Calculated properties

| Compound | Space group | Method | Result |
|---|---|---|---|
| rhombohedral Y3MgPd8 | No. 160 | r2SCAN meta-GGA | mean Bader charge (Y) 1.70 e; mean Bader charge (Mg) 1.47 e; mean Bader charge (Pd) -0.82 e |
| trigonal Al2AmSi2O8 | No. 165 | r2SCAN meta-GGA | mean Bader charge (Al) 2.58 e; mean Bader charge (Am) 1.68 e; mean Bader charge (Si) 3.33 e; mean Bader charge (O) -1.69 e |
| monoclinic ordered PdGe0.5Si0.5 | No. 11 | r2SCAN meta-GGA | mean Bader charge (Pd) -0.50 e; mean Bader charge (Ge) 0.32 e; mean Bader charge (Si) 0.69 e |
| trigonal La2MgCu3 | No. 164 | r2SCAN meta-GGA | mean Bader charge (La) 1.21 e; mean Bader charge (Mg) 1.39 e; mean Bader charge (Cu) -1.27 e |
| monoclinic Mg2NbNi3Sb3 | No. 9 | r2SCAN meta-GGA | mean Bader charge (Mg) 1.62 e; mean Bader charge (Nb) 1.21 e; mean Bader charge (Ni) -0.86 e; mean Bader charge (Sb) -0.62 e |
| orthorhombic Y6Fe2Ga | No. 71 | r2SCAN meta-GGA | mean Bader charge (Y) 1.04 e; mean Bader charge (Fe) -1.94 e; mean Bader charge (Ga) -2.39 e |
| tetragonal V8Rh | No. 139 | r2SCAN meta-GGA | mean Bader charge (V) 0.20 e; mean Bader charge (Rh) -1.56 e |
| trigonal Sc3P2Te | No. 164 | r2SCAN meta-GGA | mean Bader charge (Sc) 1.66 e; mean Bader charge (P) -1.86 e; mean Bader charge (Te) -1.26 e |
| orthorhombic SrMn2B6 | No. 71 | r2SCAN meta-GGA | mean Bader charge (Sr) 1.33 e; mean Bader charge (Mn) 0.81 e; mean Bader charge (B) -0.49 e |
| rhombohedral TaV3Se8 | No. 166 | r2SCAN+rVV10 | mean Bader charge (Ta) 1.87 e; mean Bader charge (V) 1.40 e; mean Bader charge (Se) -0.76 e |
| rhombohedral GdAlCO | No. 166 | r2SCAN meta-GGA | mean Bader charge (Gd) 1.92 e; mean Bader charge (Al) 2.33 e; mean Bader charge (C) -2.70 e; mean Bader charge (O) -1.55 e |
| CrMn2Ru | Fm-3m | r2SCAN meta-GGA | mean Bader charge (Cr) 0.40 e; mean Bader charge (Mn) 0.37 e; mean Bader charge (Ru) -1.13 e |
| Fr2RbYbF6 | Fm-3m | r2SCAN meta-GGA | mean Bader charge (Fr) 0.94 e; mean Bader charge (Rb) 0.90 e; mean Bader charge (Yb) 2.29 e; mean Bader charge (F) -0.84 e |
| monoclinic Mg2GaGe | No. 11 | r2SCAN meta-GGA | mean Bader charge (Mg) 1.57 e; mean Bader charge (Ga) -1.30 e; mean Bader charge (Ge) -1.83 e |
| CeAg3I8 | R-3m | r2SCAN+rVV10 | mean Bader charge (Ag) 0.41 e; mean Bader charge (Ce) 1.85 e; mean Bader charge (I) -0.39 e |
| Mg2PdAl3 | P63/mmc | r2SCAN meta-GGA | mean Bader charge (Mg) 1.58 e; mean Bader charge (Pd) -3.47 e; mean Bader charge (Al) 0.10 e |
| orthorhombic Zr3NbRu4 | No. 47 | r2SCAN meta-GGA | mean Bader charge (Zr) 1.55 e; mean Bader charge (Nb) 1.10 e; mean Bader charge (Ru) -1.44 e |
| Ta5Ru6Ga | Immm | r2SCAN meta-GGA | mean Bader charge (Ta) 1.23 e; mean Bader charge (Ru) -1.08 e; mean Bader charge (Ga) 0.36 e |
| monoclinic Hf2Ni2Cu3 | No. 12 | r2SCAN meta-GGA | mean Bader charge (Hf) 1.60 e; mean Bader charge (Ni) -0.89 e; mean Bader charge (Cu) -0.47 e |
| La6ZnGe2 | Immm | r2SCAN meta-GGA | mean Bader charge (La) 0.82 e; mean Bader charge (Zn) -1.65 e; mean Bader charge (Ge) -1.64 e |
| monoclinic MoTe2 | No. 12 | r2SCAN+rVV10 | mean Bader charge (Mo) 0.65 e; mean Bader charge (Te) -0.32 e |
| tetragonal MgTaCo2 | No. 123 | r2SCAN meta-GGA | mean Bader charge (Mg) 1.56 e; mean Bader charge (Ta) 0.96 e; mean Bader charge (Co) -1.26 e |
| orthorhombic La2TeO6 | No. 19 | r2SCAN meta-GGA | mean Bader charge (La) 2.23 e; mean Bader charge (Te) 3.41 e; mean Bader charge (O) -1.31 e |
| tetragonal Mg3Ni4Ga | No. 139 | r2SCAN meta-GGA | mean Bader charge (Mg) 1.57 e; mean Bader charge (Ni) -1.17 e; mean Bader charge (Ga) -0.03 e |
| monoclinic Y3Mg4S8 | No. 12 | r2SCAN meta-GGA | mean Bader charge (Y) 1.93 e; mean Bader charge (Mg) 1.71 e; mean Bader charge (S) -1.58 e |
| tetragonal HfZrTa2Si2 | No. 107 | r2SCAN meta-GGA | mean Bader charge (Hf) 1.40 e; mean Bader charge (Zr) 1.41 e; mean Bader charge (Ta) 0.36 e; mean Bader charge (Si) -1.76 e |
| KBe4SbO7 | P63mc | r2SCAN meta-GGA | mean Bader charge (K) 0.82 e; mean Bader charge (Be) 1.76 e; mean Bader charge (Sb) 3.11 e; mean Bader charge (O) -1.57 e |
| tetragonal Mg2Pt4Cu2B | No. 139 | r2SCAN meta-GGA | mean Bader charge (Mg) 1.65 e; mean Bader charge (Pt) -0.97 e; mean Bader charge (Cu) 0.14 e; mean Bader charge (B) 0.30 e |
| Au3Sn5Sb | P2/m | r2SCAN meta-GGA | mean Bader charge (Au) -0.97 e; mean Bader charge (Sn) 0.54 e; mean Bader charge (Sb) 0.23 e |
| monoclinic C20H28MnNa2O26 | No. 12 | r2SCAN+U+rVV10 | mean Bader charge (Na) 0.91 e; mean Bader charge (Mn) 1.62 e; mean Bader charge (H) 0.57 e; mean Bader charge (C) 0.68 e; mean Bader charge (O) -1.27 e |
| hexagonal Zr5Bi3N | No. 193 | r2SCAN meta-GGA | mean Bader charge (Zr) 1.24 e; mean Bader charge (Bi) -1.45 e; mean Bader charge (N) -1.87 e |
| tetragonal IrPt3 | No. 129 | r2SCAN meta-GGA | mean Bader charge (Ir) 0.10 e; mean Bader charge (Pt) -0.03 e |